crystal, case, theory, remark, result
a-SiO2 with an OH site density of 4.1 sites/nm², "reaction [C4H10O3P]* + Ru(tmm)(CO)3 → [C4H10O3P]Ru(tmm)(CO)2* + CO (Ru(tmm)(CO)3 = tricarbonyl(trimethylenemethane)ruthenium) at a full inhibitor layer of butylphosphonic acid (bound by BuPO3H2 + OH* → PC4H10O3* + H2O; 3.4 per nm²), supercell area 1.45 nm², p_gas = 10 Pa", transition-state theory on HSE06-D3(BJ)//r²SCAN+rVV10, not checked against measurements; an unconfirmed saddle; one patch of a glass that a learned potential made; the slab has a lower form; with estimated vibrations, activation energy for reaction out of the adsorbed state from the Arrhenius equation at 250 °C 1.84 eV; base-10 logarithm of the unimolecular rate constant from the adsorbed state in s⁻¹ at 250 °C -5.8; common logarithm of the rate coefficient for the reverse process (per second) at 250 °C 6.6; log10 of the reactive sticking coefficient at 250 °C -18.3
β-Si3N4(0001) with surface group densities of 6.0 nm⁻² (OH) and 6.0 nm⁻² (NH), "reaction O-H* + Ru(acac)2(CO)2 → O-Ru(acac)(CO)2* + Hacac (Ru(acac)2(CO)2 = bis(acetylacetonato)dicarbonylruthenium), supercell area 1.50 nm², p_gas = 10 Pa", transition-state theory on r²SCAN+rVV10, this method missed its lab check on sticking probabilities; the saddle may be that of another motion; the slab has a lower form, activation energy for reaction out of the adsorbed state from the Arrhenius equation at 250 °C 1.18 eV; log10 of the pre-exponential factor for the reaction from the adsorbed state in s⁻¹ at 250 °C 13.2; base-10 logarithm of the unimolecular rate constant from the adsorbed state in s⁻¹ at 250 °C 1.8; common logarithm of the rate coefficient for the reverse process (per second) at 250 °C 9.5; log10 of the reactive sticking coefficient at 250 °C -10.1